PET-OMAD-S (machine-learned potential) gives 2H-SiC in #186 a ΔE relative to R3m of 4.34 meV atom⁻¹.

PBEsol predicts that cubic BaTiO3 in Pm-3m has a ΔE relative to R3m of 5.42 meV atom⁻¹.

PBEsol predicts that CdZnS2 in P-4m2 has a ΔE relative to R3m of -15.29 meV atom⁻¹.

r2SCAN predicts that ZnS in #194 has a ΔE relative to R3m of 339.5 meV atom⁻¹.